Calculated properties

ScV2 in P6/mmm / r2SCAN / V/N 16 Å³/atom